Simulation summary

Compound, Space group, Case, Method, Remark, Result
WCoB, Pnma, (112) surface, DFT-r2SCAN, "on (112), next to Co and W", DFT-r2SCAN energy of side-by-side H2O dissociation products -2.16 eV
Co2InZr2, P4/mbm, -, r2SCAN+rVV10, -, V/N 17 Å3/atom
Ba8O47Pt8Te9, P1, ISPIN = 1, r2SCANh, -, formation enthalpy -1.5 eV/atom
Ta3W13, Pm-3m, -, DFT-r2SCAN, -, V/N 16 Å3/atom
Cu2GeS2Te, Imm2, -, r2SCANh, -, calculated bandgap energy 0.9 eV
AgP8S32Sn8Tl7, P1, -, HSEsol, -, calculated electronic band gap Eg with SOC included 2.10 eV; density ρ 4.56 g cm⁻³; energy relative to the most stable decomposition products 14 meV per atom
2H-barium manganite, P6_3/mmc, -, DFT-r2SCAN, -, elastic shear modulus 29 GPa; elastic modulus (E) 78 GPa
Bi4Se7Si, P-3m1, interstitial H, "the study of a defect (r2SCAN+rVV10, against HSE06's band edges)", -, mid-gap defect formation energy in the most favourable chemical-potential limit -0.69 eV
(120)-oriented Co4Ga9Ti11 surface, Cmmm, -, DFT-r2SCAN, -, surface energy σ 1.9 J/m^2
antiperovskite Ba3SnO, Pm-3m, (110) surface, r2SCAN+rVV10, -, surface energy σ 0.7 J/m^2
Cr2MgSe4, Fd-3m, neutral vacancy on the Cr sublattice, DFT-r2SCAN, -, net magnetic moment of the vacancy supercell relative to the pristine supercell -6 μ_B
Zr2Rh5ZnB2, P4/mbm, -, DFT-r2SCAN, -, V/N 13 Å3/atom
LaPd4As2, P42/mnm, (210) surface, DFT-r2SCAN, -, surface energy σ 1.2 J/m^2
ordered ZnTe0.8Se0.2, P3m1, Ag incorporated on the Zn sublattice, "r2SCAN+rVV10, against HSE06's band edges", with a trapped carrier that spread in a larger cell, acceptor CTL w.r.t. VBM 0.67 eV; deepest defect level measured from the nearest band edge 0.67 eV
Br2K2ORb2, I4/mmm, -, EOM-CCSD, -, F-centre mean absorption energy ⟨E_abs⟩ (EOM-CCSD) 2.11 eV; EOM-CCSD excitation energy of the lowest F-center sub-band 1.982 eV; F-centre absorption band splitting by equation-of-motion CCSD 0.38 eV
GeLiO5Ta, C2/c, -, DFT-HSE06, -, calculated minimum direct energy gap 5.49 eV; calculated electronic band gap Eg with SOC included 5.44 eV